First-principles data

r2SCAN+rVV10 gives a free-standing Hf₀.₅Zr₀.₅O₂ slab (parent phase: polar orthorhombic Pca21, orientation: (101), cation layers: 8) (polar axis c, Hf and Zr in alternate planes, at -3% biaxial strain, with 1 × (OH⁻ added on the positive face and H⁺ added on the negative face) per 35 Å² cell) (remark: not checked against measurements) a mean cation Bader charge in cation layer 7 (counted from the polarization's positive face) of 2.65 e and a mean cation Bader charge in cation layer 8 (counted from the polarization's positive face) of 2.60 e.
r2SCAN+rVV10 predicts that a free-standing HfO₂ slab (parent phase: polar orthorhombic Pca21, orientation: (110), cation layers: 8) (polar axis c, with 3 HCl taken up on each face per 36 Å² cell) (remark: not checked against measurements; some molecules are loosely bound and turn easily; sensitive to the arrangement of H) has a mean cation Bader charge in cation layer 7 (counted from the face with the higher vacuum level) of 2.65 e and a mean cation Bader charge in cation layer 8 (counted from the face with the higher vacuum level) of 2.59 e.